[HSE06] AlPSe3S (No. 1): theoretical Eg = 2.3 eV
[r²SCAN] Rh-Pd-Bi compound RhPdBi2 (No. 164): theoretical Eg = 0.0 eV